crystal	space group	case	method	remark	result	experiment
TaVO5	P21/m	-	DFT-PBEsol	-	computed band gap 1.54 eV	-
zinc-blende GeC	F-43m	-	r2SCAN+SOC	-	energy relative to the P3m1 structure -1.42 meV/atom	-
Ru	Fm-3m	-	PW91	-	density of states within about 0.2 eV of the Fermi level 1.028 states/eV per atom; mean Fermi velocity 7.133 10⁵ m/s	-
MnFeCo2	P4mm	-1% uniaxial strain along [100]	MEAM (force field)	-	energy relative to the unstrained cell 0.635 meV/atom; uniaxial stress, positive in tension -1.797 GPa	-
ScCdInO4	Imma	uniaxially strained by -3% along [100]	DFT-PBE	-	longest distance from In to its first shell of neighbours 2.241 Å; mean transverse strain 0.919 %	-
Ti3Fe5	Im-3m	-3% biaxial strain in the (001) plane	BLYP	-	density of states within about 0.2 eV of the Fermi level 0.667 states/eV per atom; spin polarisation near the Fermi level 40.15 %; largest spin moment on one atom 2.295 μB	-
MnO2	Fd-3m	-	DFT-PBE	-	magnetic moment 1.00 μB per atom	-
ordered Hf0.5Ti0.5S2	Cmmm	-	DFT-PBE	-	longest distance from Ti to its first shell of neighbours 2.517 Å	-
SrAgSH	P4/nmm	-	BLYP	-	electron effective mass 0.27 electron masses	-
ordered Zr0.5Ti0.5O2	I-4m2	+1% (001) biaxial strain	DFT-PBE	-	electron effective mass 0.76 electron masses	-
alpha-quartz SiO2	-	at p = 20 GPa	DFT-PBE	-	change in volume -25.80 %	-
Na2TaNbO6	P4/m	-	DFT-PBE	-	bulk modulus 136 GPa	-
Sc3InGa2N6	P3m1	-2.4% (0001) biaxial strain	r2SCAN+rVV10+SOC	-	volume 10.4 Å³ per atom	-
WMoS3Se	P3m1	uniaxially strained by -1.5% along [0001]	GW (G0W0 from PBE)	-	computed band gap 1.07 eV	-
Ta2NbVO10	Pm	-	DFT-PBE	-	electron effective mass 0.67 electron masses	-
WReS4	-	two-dimensional crystal	DFT-r2SCAN	-	work function 5.45 eV	-
MnNi	R-3m	in the unit cell of RuNi	revTPSS	-	magnetic moment 1.99 μB per atom	-
In2GaP3	Imm2	uniaxially strained by +0.8% along [010]	HSE06@PBE	-	computed smallest direct gap 1.584 eV	-
HfMo5N6	P-6m2	-	PET-MAD-S 1.6 (machine-learned potential)	-	bulk modulus 280 GPa	-
Fe2Cu2InAl	P-6m2	at p = 10 GPa	DFT-PBE	-	volume 13.0 Å³ per atom	-
fluorite-type CoSi2	Fm-3m	-0.75% biaxial strain in the (111) plane	GFN1-xTB (tight binding)	-	energy relative to the unstrained cell 1.037 meV/atom; mean in-plane stress, positive in tension -1.727 GPa	-
ordered Si1.5Ge1.5N4	Pm	+1.5% (010) biaxial strain	HSE06@PBE	-	computed smallest direct gap 4.362 eV	-
Se	P3121	+2% uniaxial strain along [0001], other dimensions held	PBE+D3(BJ)	-	mean distance to the nearest neighbour 2.450 Å; shortest distance from Se to its first shell of neighbours 2.450 Å; longest distance from Se to its first shell of neighbours 2.450 Å	-
ordered W0.5Mo0.5Se2	P-6m2	in the unit cell of WMoS4	rev-vdW-DF2	without LO-TO splitting	highest zone-center phonon 361 cm⁻¹	-
diamond-cubic Ge	Fd-3m	-	DFT-PBEsol	-	lattice constant a 5.676 Å; density 5.277 g/cm³; mean distance to the nearest neighbour 2.458 Å	a = 5.657 Å (fcc lattice), density 5.32 g/cm³ (α)
MgGeP2	Pna2_1	-	DFT-PBEsol	-	formation energy -0.29 eV per atom	-
TaMoSe3Te	-	two-dimensional crystal, biaxial strain ε∥ = +2%	DFT-r2SCAN	-	mean distance to the nearest neighbour 2.601 Å; height between the outermost atoms 3.477 Å; shortest distance from Se to its first shell of neighbours 2.557 Å; longest distance from Se to its first shell of neighbours 2.611 Å	-
PdTa2S2Se4	C2/m	-	DFT (LDA)	-	density of states within about 0.2 eV of the Fermi level 0.196 states/eV per atom	-
Zr2NSe	P4/mmm	-	optB88-vdW	-	volume 16.9 Å³ per atom	-
delafossite CuRhO2	R-3m	-	DFT-r2SCAN	-	hole mass (harmonic mean over directions) 2.208 m_e	-
MnNi3	Pm-3m	-1.6% biaxial strain in the (110) plane	MEAM (force field)	-	energy relative to the unstrained cell 5.559 meV/atom; mean in-plane stress, positive in tension -4.981 GPa	-
rutile MnF2	-	-	DFT-PBEsol	-	largest spin moment on one atom 4.101 μB	ordered moment 5 μB (rutile, for Mn)